Simulation summary

When the Σ = 3 (110)_1/(114)_2 asymmetrical [1$\bar{1}$0] tilt boundary in b.c.c. molybdenum is calculated with r²SCAN, the minimum Mo–Mo separation is 2.47 Å.

We ran ωB97X-D3(BJ) on gaseous PF2⁺ (singlet, cation of: phosphorus difluoride) and found that its harmonic wavenumber of normal mode 1 of 3 in order of increasing frequency is 410 cm⁻¹, its harmonic wavenumber of normal mode 2 of 3 in order of increasing frequency is 1034 cm⁻¹ and its harmonic wavenumber of normal mode 3 of 3 in order of increasing frequency is 1071 cm⁻¹.

We ran HSE06 ΔSCF on r2SCAN geometries on Mg on Hf's site next to N on O's site in HfZrO4 in Pc (polar orthorhombic phase, Hf and Zr in alternate (001) planes, charge +3, on the O site with 2 Hf at 2.04 to 2.13 Å and 1 Zr at 2.17 Å, atom: O with 1 N at 1.27 Å, 1 Mg at 2.16 Å and 1 Zr at 2.43 Å, 1.3 Å from the defect) (remark: such values missed their lab check) and found that its O 1s BE shift referenced to the same crystallographic site in the pristine host is 4.75 eV and its ΔE$_B$(O 1s) relative to the perfect-crystal O site average is 4.51 eV.

When the Cl$_{N}$ defect in 2H-aluminum nitride (charge -1, spin 1/2, about Cs symmetry, nucleus: Cl with 4 Al at 2.10 to 2.36 Å, part of the defect, 2.31 Å from the atom with the most spin) is calculated with HSE06 (remark: the isotropic part lacks core polarization; in a test radical the isotropic part was over 25% off the all-electron value), the a$_{iso}$(³⁵Cl) is -0.54 MHz and the anisotropic ³⁵Cl hyperfine parameter b (A∥ = a + 2b) is 6.56 MHz.

When HCl/fluorinated rutile-GeO$_2$(110) (F_t 5.6 nm⁻², F_br 5.6 nm⁻²) (0.93 intact molecules per nm²) is calculated with r2SCAN+rVV10, the net atoms-in-molecules (Bader) charge on the adsorbate is 0.02 e and the change in vacuum level on adsorption is 0.17 eV.

We ran transition-state theory on r2SCAN+rVV10 on the reaction [C4H9O3P]H* + Mo(NtBu)2(NMe2)2 → [C4H9O3P]Mo(NtBu)2(NMe2)* + HNMe2 (Mo(NtBu)2(NMe2)2 = bis(tert-butylimido)bis(dimethylamido)molybdenum) at a full inhibitor layer of butylphosphonic acid (bound by BuPO3H2 → PC4H10O3* + ½ H2; 5.6 per nm²), less one molecule per cell, on bare TiN(100) (1.78 nm² cell, gas at 10 Pa) (remark: not checked against measurements; from a constrained structure, not a true saddle; the final products' energy is unknown; with estimated vibrations) and found that its log10 of net reaction events per site per second at 150 °C, disregarding competing reactions is -49.9, its log10 of net reaction events per site per second at 250 °C, disregarding competing reactions is -41.7 and its log10 of net reaction events per site per second at 350 °C, disregarding competing reactions is -36.2.

We ran r2SCAN+rVV10 on the reaction SiH3CH3(g) → SiH2CH3* + H* (dissociative adsorption) at the two atoms of one dimer (bare Ge and bare Ge) on otherwise Cl-covered Ge(001)-2×1 (2.56 nm² cell) and found that its TS distance between the Si and Ge atoms that become bonded is 2.85 Å, its TS distance between the H and Ge atoms that become bonded is 1.62 Å, its R(Si-H) in the transition-state geometry, bond broken is 1.91 Å and its lower bound on the magnitude of the imaginary frequency at the transition state is 267 cm⁻¹.

We ran RPBE on interstitial F at the Σ7 (321)[-111] symmetric tilt grain boundary in CsCl-type RuAl (1.0 solute atoms per nm²) (remark: not checked against measurements) and found that its segregation energy from the same sort of site in bulk RuAl (negative if bound) at the most stable site is -2.10 eV.

We ran HISS on substitutional F on the O site in amorphous In-Ga-O (In:Ga = 1:5) (on the site of a host O formerly bound to Ga (1.89 Å), Ga (1.93 Å), Ga (2.06 Å) and Ga (2.28 Å)) (remark: a learned potential made the glass; not checked against measurements; one site in one model; includes a lasting rearrangement of the glass) and found that its energy of reaction of ½F$_2$ with the oxygen vacancy of charge 0 to give a filled site of charge +1 (Fermi level at the bottom of the conduction band, negative if energetically favourable) is -4.89 eV and its energy of reaction of ½F$_2$ with the oxygen vacancy of charge +2 to give a filled site of charge +1 (Fermi level at the bottom of the conduction band, negative if energetically favourable) is -5.10 eV.

We ran r2SCAN+rVV10 on a C atom (in CH3O; bonded to 3 H and O) of reacted MeOH (split into CH3O (on Hf) and H (on O)) on bare m-HfO$_2$(001) surface (θ = 0.95 nm⁻²) (remark: the surface is metastable, as it has a lower form; other products may be lower) and found that its internuclear distance of the carbon-hydrogen bond is 1.09 Å, its internuclear distance of the carbon-oxygen bond is 1.42 Å and its vertical distance above the highest heavy atom of the adsorbate-free surface is 1.9 Å.

When an In atom (bonded to 5 O at 2.02 to 2.49 Å) in amorphous In2O3 (defect-free, quenched sample 2) is calculated with r²SCAN (remark: such values missed their lab check, which had only other elements; a learned potential made the glass), the indium-115 quadrupolar coupling C_Q is -263 MHz and the asymmetry parameter of the nuclear quadrupole interaction is 0.47.

When the ligand transfer F* + SiCl2(CH3)2 → Cl* + SiFCl(CH3)2, which hands Cl to the added Hf atom (originally bonded to 6 F) on HfF$_4$(100) plus one HfF$_4$ unit (A = 1.52 nm² per surface cell) is calculated with r2SCAN+rVV10, the chlorine-hafnium distance in the transition-state geometry, for the bond that forms is 2.51 Å, the silicon-fluorine distance in the transition-state geometry, for the bond that forms is 1.97 Å, the interatomic Si-Cl distance in the activated complex (bond cleaved by the reaction) is 2.44 Å, the interatomic F-Hf distance in the activated complex (bond cleaved by the reaction) is 2.03 Å and the ν$_{imag}$ of the transition state (lower bound) is 115 cm⁻¹.

When loss of one H atom from adsorbed SiH$_2$F to the surface, forming SiHF* and H*, on Si-terminated Mo$_3$Si(110) is calculated with harmonic transition-state theory on r2SCAN+rVV10//rev-vdW-DF2 (remark: the same calculation in rev-vdW-DF2 missed its lab check on barriers), the log10 k$_{fwd}$ (s⁻¹) at 200 °C is 12.7, the log10 k$_{fwd}$ (s⁻¹) at 300 °C is 12.8 and the log10 k$_{fwd}$ (s⁻¹) at 400 °C is 12.9.

We ran HSE06 on vanadium incorporated on the aluminum sublattice in monoclinic Al$_7$BN$_8$ in Cm (atomically ordered alloy, substitution at the 4b Wyckoff site, 4 neighbouring N atoms, average site–N distance 1.90 Å) (remark: this method missed its lab check on levels) and found that its zero-phonon transition energy for electron capture by the q = +1 defect is 2.79 eV, its relaxation energy for electron capture in charge state +1 is 0.86 eV, its average vibrational quantum for electron capture by a centre of charge +1 is 94 meV, its lower limit on the Huang–Rhys factor for electron capture by a center of charge +1 is 9.2, its classical activation energy for non-radiative electron capture by a centre of charge +1 is 1.08 eV and its free-to-bound emission peak (radiative electron capture, initial q = +1) is 1.93 eV.

We ran PBE0-D3(BJ)//ωB97X-D3(BJ) on the gas-phase dissociation SiH2(nBu) → SiH2 + nBu (remark: not checked against measurements) and found that its energy required to break the bond at T = 0 K is 2.76 eV.

When CH$_3$C(O)NC* → CH$_3$CO* + CN* on Ir(111) is calculated with harmonic transition-state theory on r2SCAN+rVV10//rev-vdW-DF2 (remark: the same calculation in rev-vdW-DF2 missed its lab check on barriers), the log10 k$_{fwd}$ (s⁻¹) at 200 °C is 1.5, the log10 k$_{fwd}$ (s⁻¹) at 300 °C is 3.4, the log10 k$_{fwd}$ (s⁻¹) at 400 °C is 4.7 and the log10 k$_b$ (s⁻¹ per site, unit coverages) at 300 °C is 3.8.

When perovskite SrTiO$_3$ with 4 Sr replaced by Ca in a supercell of 8 formula units (one quasi-random cell, (001) film clamped to the lattice of LaNiO3, space group Pm, pseudocubic axes a ≤ b) is calculated with r2SCAN+rVV10 (remark: not checked against measurements; the perovskite cell's tilts and polarity may come from its cation order; for one orientation of the dopants; the cell is polar, so this may be a frozen ferroelectric's response; omits the quantum motion that keeps real SrTiO3 non-polar; includes local shifts around the defects), the ionic dipole moment per unit volume from formal charges is 19.9 μC cm⁻².

When gaseous MgCl(NMe2) (name: chloro(dimethylamido)magnesium) is calculated with ωB97M-V//ωB97X-D3(BJ), the Mg(3s) character of the attached electron's orbital at the anion's equilibrium geometry is 59 %, the Cl(3p) character of the attached electron's orbital at the anion's equilibrium geometry is 5 %, the share of the attached electron's orbital in the relaxed anion not accounted for by the isolated atoms' occupied shells is 27 % and the root-mean-square radius of the excess electron's orbital at the optimized anion geometry is 2.4 Å.

When the reaction Ru(dmbd)(CO)3 → Ru(CO)3* + dmbd* (Ru(dmbd)(CO)3 = tricarbonyl(2,3-dimethylbutadiene)ruthenium) at a full inhibitor layer of ethanol (bound by EtOH → C2H5O* + ½ H2; 4.7 per nm²), less one molecule per cell, on Cu(111) (clean surface) (slab cell with a surface area of 1.48 nm²) is calculated with rev-vdW-DF2//r2SCAN+rVV10 (remark: not checked against measurements; the inhibitors move aside, over an unknown barrier), the reaction energy from the separated reactants to the adsorbed products is -0.57 eV.

When the surface reaction AlHBr$_2$* → AlHBr* + Br* on the Al-terminated γ-TiAl(110) surface is calculated with harmonic transition-state theory on RPBE//rev-vdW-DF2, the log10 k$_{fwd}$ (s⁻¹) at 200 °C is 9.2, the log10 k$_{fwd}$ (s⁻¹) at 300 °C is 9.8, the log10 k$_{fwd}$ (s⁻¹) at 400 °C is 10.2, the log10 k$_b$ (s⁻¹ per site, unit coverages) at 300 °C is 11.4 and the log10 of the reaction probability per gas-surface collision at 300 °C is 0.0.

We ran r2SCAN-D4//ωB97X-D3(BJ) on gaseous Ru(NH2)2 (name: diamidoruthenium) (remark: not checked against measurements; a structure keeps a stray imaginary mode) and found that its vertical electron detachment energy of the anion is 1.05 eV.

When gaseous IrCp (name: (cyclopentadienyl)iridium) is calculated with ωB97X-D3(BJ), the length of the shortest bond between central Ir and ligand C is 2.121 Å and the longest center-to-ligand Ir–C distance is 2.330 Å.

When bis(ethylcyclopentadienyl)ruthenium adsorbed on a full inhibitor layer of butanethiol (bound by BuSH + OH* → C4H9S* + H2O; 3.1 per nm²) on a-Ta$_2$O$_5$ (4.7 OH/nm²) (slab cell with a surface area of 1.27 nm²) is calculated with r2SCAN+rVV10 (remark: one patch of a glass that a learned potential made; the slab has a lower form), the shortest distance from the molecule's H to an inhibitor's S is 2.87 Å, the height of the precursor Ru atom above the topmost heavy atom of the undisturbed layer is 0.9 Å and the Q$_{Bader}$(adsorbate) is 0.01 e.

We ran r2SCAN-D4//ωB97X-D3(BJ) on the gas-phase dissociative ionization e⁻ + Sn(SiMe3)Cl3 → Sn(SiMe3)Cl2 + Cl⁺ + 2 e⁻ (remark: not checked against measurements) and found that its thermochemical onset at 0 K is 16.69 eV.

When polar orthorhombic (Pca21) HfO2 with Sr on 3.12% of the cation sites and compensating vacancies on 1.56% of the O sites ((111) film at -1% biaxial strain, one quasi-random Hf31SrO63 cell, uniform polarization reversal with the polar and spacer layers swapping roles) is calculated with HSE06 on r2SCAN+rVV10 geometries, the computed electronic band gap (at the transition state) is 5.57 eV.

We ran r2SCAN ΔSCF on r2SCAN+rVV10 geometries on an N atom (in C8H24N4Ta; bonded to 2 C and Ta; N-C 1.44 to 1.46 Å, N-Ta 2.04 Å) of reacted Ta(NMe2)5 (split into C8H24N4Ta (on Si and Ti) and C2H6N (on Ti)) on clean C54-TiSi$_2$(001) (θ = 0.64 nm⁻²) (remark: its lab check passed, but had no case like this; the thin slab distorts; the surface is metastable, as it has a lower form; other products may be lower) and found that its N 1s BE (vs. E$_F$, one-point calibration to experiment) is 398.37 eV.

We ran r2SCAN-D4//ωB97X-D3(BJ) on gaseous HfBr(NMe2)3 (name: bromotris(dimethylamido)hafnium) (remark: not checked against measurements; the ion is at best metastable; a dipole-bound anion wouldn't show in this basis) and found that its electron affinity E(optimized neutral) − E(optimized anion) is -0.27 eV.

When Ba on Mg's site in MgO in Fm-3m (neutral, 1e20 defects/cm³) is calculated with HSE06 (partly with r2SCAN force constants) + T-matrix and Boltzmann transport (remark: the same calculation in r2SCAN missed its lab check), the lattice thermal conductivity suppression (1 − κ$_L$/κ$_L$,0) at 300 K is 38 % and the 300 K thermal resistivity rise due to defects is 11 m K/kW.

When an O atom (bonded to 3 In and 1 Zn; 3.40 Å from the defect) at an O vacancy holding two H (charge +2; as one H on metal and a hydroxyl; the missing O was bonded to 1 In, 1 Ga and 2 Zn; nearest metals Ga at 1.9 Å, Zn at 2.1 Å, Zn at 2.5 Å, In at 2.6 Å and Ga at 3.5 Å) in amorphous InGaZnO$_4$ cooled from the melt at 3 K/ps is calculated with r²SCAN (remark: such values missed their lab check; a learned potential made the glass; includes a lasting rearrangement of the glass), the ¹⁷O quadrupolar coupling constant C_Q is -2.35 MHz and the asymmetry parameter of the nuclear quadrupole interaction is 0.75.

We ran r2SCAN+SOC + Boltzmann transport with a constant mean free path on YZnGa in P63/mmc (r2SCAN structure) (remark: the same calculation in r2SCAN missed its lab check) and found that its n$_H$(295 K) from the magnitude of the mean Hall coefficient is 17.9 ×10²² cm⁻³ and its μ$_H$/λ at 295 K (mean free path λ in nm) is 0.174 cm2/V·s.

We ran r2SCAN molecular dynamics on a recoiling Si atom in Si in Fd-3m (bonded to 4 Si, 144-atom cell at 0 K, kicked along [1 -0.62 0.12], 43° from pointing at a bonded neighbour, on a line that passes 1.0 Å from the Si atom 3.7 Å ahead, one trajectory after a recoil of 17.2 eV) and found that its E$_{pot}$(t = 4.17 fs) − E$_{pot}$(perfect crystal) is 1.27 eV, its E$_{pot}$(t = 5.25 fs) − E$_{pot}$(perfect crystal) is 1.92 eV, its E$_{pot}$(t = 7.48 fs) − E$_{pot}$(perfect crystal) is 3.38 eV, its E$_{pot}$(t = 11.07 fs) − E$_{pot}$(perfect crystal) is 4.94 eV, its E$_{pot}$(t = 16.28 fs) − E$_{pot}$(perfect crystal) is 4.99 eV and its E$_{pot}$(t = 24.68 fs) − E$_{pot}$(perfect crystal) is 7.30 eV.

When an In atom (bonded to 5 O at 2.09 to 2.24 Å) in a-InZnO (In:Zn = 2:1) (quenched, defect-free, sample ID 2) is calculated with LAK on r2SCAN geometries (remark: such values missed their lab check, which had only other elements; a learned potential made the glass; the sign means little, as η is near 1), the indium-115 quadrupolar coupling C_Q is -85 MHz.